VIn3O7 (Cmcm) was studied in r²SCAN + SOC, where its intrinsic charge-carrier density (n_i, 900 K) equals 1.4e+16 cm^-3.

Within r²SCAN + SOC, AuSr2P (P21/m) (remark: The undoped crystal's own electrons and holes change the coefficient by 10 μV/K or more up to 10¹⁹ per cm³ at 900 K, and the second set's often at heavier doping and lower temperature too. Those values hang on the gap, and on giving electrons and holes the same relaxation time. r2SCAN usually makes a gap too narrow. HSE06 gives these bands a gap of 1.18 eV) is found to have an intrinsic charge-carrier density (n_i, 600 K) of 9e+15 cm^-3 and an intrinsic charge-carrier density (n_i, 900 K) of 4.9e+17 cm^-3.